Computed values

HSE06 gives a Si vacancy near the SiO₂ interface on both polar faces of 4H-SiC (model 4) (in 4H-SiC, 6.4 Å from C-face SiO₂/4H-SiC(0001̄) interface 2, site coordinated by 4 C) (remark: one site in one model; the defect moves or rebonds away from this site; a broken-symmetry spin state; this method missed its lab check) an ε_vert(+1 → 0) − E_VBM of 4H-SiC of 2.55 eV, a reorganisation energy released in charge state 0 after vertical charge transition from +1 of 0.56 eV, an ε_vert(0 → +1) − E_VBM of 4H-SiC of 1.46 eV, a reorganisation energy released in charge state +1 after vertical charge transition from 0 of 0.53 eV and a mass-weighted displacement ΔQ between charge states +1 and 0 of 2.1 amu^½ Å.